Calculated properties

When amorphous Zr-Si-Nb-Al alloy (25 at.% Si, 14 at.% Nb and 8 at.% Al, balance Zr) is calculated with r2SCAN (remark: a learned potential made the glass), the mass density (ρ) is 5.972 g/cc, the mean coordination is 11.9, the avg. bond length is 3.039 angstrom and the per-atom formation energy is -0.424 eV/atom.
When a-Ca-B-Si-O (cation ratio Ca:B:Si = 40:30:30) is calculated with r²SCAN+rVV10 (remark: a learned potential made the glass), the mass density (ρ) is 2.645 g/cc, the Young modulus is 62.8 GPa, the average cation coordination number is 4.59, the avg. bond length is 1.983 angstrom and the per-atom formation energy is -3.04 eV/atom.
We ran r2SCAN on amorphous Zr-Cu-Si-Ti alloy (28 at.% Cu, 15 at.% Si and 5 at.% Ti, balance Zr) (remark: a learned potential made the glass) and found that its mass density (ρ) is 6.553 g/cc, its mean coordination is 12.0, its avg. bond length is 2.950 angstrom and its per-atom formation energy is -0.257 eV/atom.
We ran r²SCAN+rVV10 on a-Si-Y-Al-O (cation ratio Si:Y:Al = 64:28:8) (remark: a learned potential made the glass) and found that its mass density (ρ) is 3.183 g/cc, its Young modulus is 83.4 GPa, its average cation coordination number is 4.66, its avg. bond length is 1.896 angstrom and its per-atom formation energy is -3.22 eV/atom.
We ran r2SCAN on amorphous Fe-B-W alloy (21 at.% B and 12 at.% W, balance Fe) (remark: a learned potential made the glass) and found that its mass density (ρ) is 9.353 g/cc, its mean coordination is 12.1, its avg. bond length is 2.496 angstrom and its per-atom formation energy is 0.0876 eV/atom.
We ran a learned potential on a-S-As-Ge (31 at.% As and 19 at.% Ge, balance S) and found that its mass density (ρ) is 3.175 g/cc, its atomic number density is 36.04 atoms/nm³ and its mean coordination number ⟨r⟩ is 2.691.
When a-Si₃₁B₇.₇O₃₆.₈N₂₄.₅ is calculated with r²SCAN+rVV10 (remark: a learned potential made the glass), the mass density (ρ) is 2.539 g/cc, the Young modulus is 129 GPa, the average cation coordination number is 3.79, the avg. bond length is 1.638 angstrom and the per-atom formation energy is -2.05 eV/atom.
When a-S-Sb-Ge-Te (20 at.% Sb, 17 at.% Ge and 16 at.% Te, balance S) is calculated with r²SCAN+rVV10 (remark: a learned potential made the glass), the mass density (ρ) is 4.015 g/cc, the Young modulus is 17.7 GPa, the mean coordination is 2.58, the avg. bond length is 2.454 angstrom and the per-atom formation energy is -0.178 eV/atom.
When amorphous Hf83Lu12Al5 oxynitride with 50% N is calculated with r²SCAN+rVV10 (remark: a learned potential made the glass), the mass density (ρ) is 9.729 g/cc, the Young modulus is 159 GPa, the average cation coordination number is 5.72, the avg. bond length is 2.136 angstrom and the per-atom formation energy is -2.68 eV/atom.
When a-S-As-Ag (20 at.% As and 18 at.% Ag, balance S) is calculated with r²SCAN+rVV10 (remark: a learned potential made the glass), the mass density (ρ) is 3.944 g/cc, the Young modulus is 23.7 GPa, the mean coordination is 3.07, the avg. bond length is 2.409 angstrom and the per-atom formation energy is -0.0184 eV/atom.
When a-Si-B-Na-O (cation ratio Si:B:Na = 62:23:15) is calculated with r²SCAN+rVV10 (remark: a learned potential made the glass), the mass density (ρ) is 2.197 g/cc, the Young modulus is 38.3 GPa, the average cation coordination number is 3.93, the avg. bond length is 1.726 angstrom and the per-atom formation energy is -2.81 eV/atom.
When amorphous silicon nitride (Si₃N₄) is calculated with r²SCAN+rVV10 (remark: a learned potential made the glass), the mass density (ρ) is 3.105 g/cc, the Young modulus is 275 GPa, the average cation coordination number is 4.03, the avg. bond length is 1.742 angstrom and the per-atom formation energy is -1.08 eV/atom.
We ran r²SCAN+rVV10 on a-Ge-Se-As-Sn (31 at.% Se, 13 at.% As and 6 at.% Sn, balance Ge) (remark: a learned potential made the glass) and found that its mass density (ρ) is 5.109 g/cc, its Young modulus is 45.2 GPa, its mean coordination is 3.29, its avg. bond length is 2.517 angstrom and its per-atom formation energy is -0.0347 eV/atom.
We ran r²SCAN+rVV10 on amorphous Sb29Ge23S39Te9 (remark: a learned potential made the glass) and found that its mass density (ρ) is 4.470 g/cc, its Young modulus is 25.2 GPa, its mean coordination is 2.79, its avg. bond length is 2.524 angstrom and its per-atom formation energy is -0.111 eV/atom.
We ran r²SCAN+rVV10 on a-Si₂₇.₄Al₁₄.₁O₂₄N₃₄.₆ (remark: a learned potential made the glass) and found that its mass density (ρ) is 3.009 g/cc, its Young modulus is 196 GPa, its average cation coordination number is 4.13, its avg. bond length is 1.763 angstrom and its per-atom formation energy is -1.87 eV/atom.
We ran r2SCAN on amorphous Ni-B-W alloy (28 at.% B and 22 at.% W, balance Ni) (remark: a learned potential made the glass) and found that its mass density (ρ) is 11.63 g/cc, its mean coordination is 11.7, its avg. bond length is 2.435 angstrom and its per-atom formation energy is -0.0478 eV/atom.